Simulation summary

1. bare NiSi(010), in the setting Pnma, whose b is the shortest axis, Cl atom (bonded to Si of the surface) of reacted ClF3 (split into Cl (on Si) and 3 × F (on Si)), coverage 0.89 per nm²: PBEsol ΔSCF on r²SCAN+rVV10 geometries (remark: not checked against measurements; the thin slab distorts; the surface is metastable, as it has a lower form; other products may be lower) ΔEB(Cl 2p3/2) relative to Cl bound to 3 F in ClF₃(g), with the adsorbate-free work function φ added to the Fermi-referenced EB -9.43 eV
2. Si(100)-(2×1) with two H atoms per dimer, one at each end, Cl atom (bonded to Zr; one of 4 alike) of intact adsorbed ZrCl4, surface concentration Γ = 0.85 nm⁻²: r²SCAN ΔSCF on r²SCAN+rVV10 geometries (remark: not checked against measurements) Cl 2p3/2 core-electron binding energy shift (ΔCEBE) relative to Cl bound to Zr in an isolated ZrCl₄ molecule -1.75 eV, ΔBE_initial(Cl 2p3/2) vs. Cl bonded to Zr in ZrCl₄(g) -0.46 eV, Cl 2p3/2 final-state shift (screening part only) vs. Zr-bonded Cl in ZrCl₄(g) -1.29 eV
3. bare amorphous InGaZnO4, Cl atom (bonded to Ga of the surface) of reacted SiH2Cl2 (split into ClH2Si (on O and Zn) and Cl (on Ga)), coverage 0.86 per nm²: r²SCAN ΔSCF on r²SCAN+rVV10 geometries (remark: not checked against measurements; one small patch, and a learned potential made the glass; other products may be lower) Cl 2p3/2 core-electron binding energy shift (ΔCEBE) relative to Cl bound to Si in an isolated SiH₂Cl₂ molecule -1.72 eV, ΔBE_initial(Cl 2p3/2) vs. Cl bonded to Si in SiH₂Cl₂(g) -0.19 eV, Cl 2p3/2 final-state shift (screening part only) vs. Si-bonded Cl in SiH₂Cl₂(g) -1.53 eV
4. bare (111)-oriented copper surface, Cl atom (in CH3Cl2Si; bonded to Si) of reacted SiMeCl3 (split into CH3Cl2Si (on Cu) and Cl (on Cu)), surface concentration Γ = 1.14 nm⁻²: PBEsol ΔSCF on r²SCAN+rVV10 geometries (remark: not checked against measurements; other products may be lower) core-level Cl 2p3/2 binding-energy shift (relative to Cl bonded to Si in gaseous SiMeCl3, after adding the adsorbate-free surface's work function) -2.48 eV
5. bare Mo(110), Cl atom (bonded to 3 Mo of the surface) of the adsorbed product of the step SiH2Cl2 → SiH2Cl* + Cl*, coverage 0.89 per nm²: PBEsol ΔSCF on r²SCAN+rVV10 geometries (remark: not checked against measurements; the product may have lower forms) Cl 2p3/2 BE shift (after adding the work function of the surface without adsorbates, reference: Cl attached to Si in SiH₂Cl₂ vapor) -2.26 eV
6. hydroxylated (0001) surface of α-Al₂O₃ with a bridging OH density of 15.3 nm⁻², Cl atom (in CH3AlCl; bonded to Al; accepting an H bond from O) of the adsorbed product of the step O-H* + AlMe2Cl → O-AlMeCl* + CH4, surface concentration Γ = 0.73 nm⁻²: PBEsol ΔSCF on r²SCAN+rVV10 geometries (remark: not checked against measurements; the product may have lower forms) core-level Cl 2p3/2 binding-energy shift (relative to Cl bonded to Al in gaseous AlMe2Cl) -3.26 eV
7. β-Si3N4(0001) with 6.0 NH2 and 6.0 NH per nm², Cl atom (bonded to Si; accepting an H bond from N; one of 2 alike) of intact adsorbed SiCl4, coverage 0.67 per nm²: PBEsol ΔSCF on r²SCAN+rVV10 geometries (remark: not checked against measurements) Cl 2p3/2 core-electron binding energy shift (ΔCEBE) relative to Cl bound to Si in an isolated SiCl₄ molecule -3.98 eV
8. bare (111)-oriented aluminum surface, Cl atom (bonded to Al of the surface) of reacted SiH2Cl2 (split into ClH2Si (on Al) and Cl (on Al)), surface concentration Γ = 0.91 nm⁻²: RPBE ΔSCF on r²SCAN+rVV10 geometries (remark: not checked against measurements; other products may be lower) Cl 2p3/2 BE shift (after adding the work function of the surface without adsorbates, reference: Cl attached to Si in SiH₂Cl₂ vapor) -4.13 eV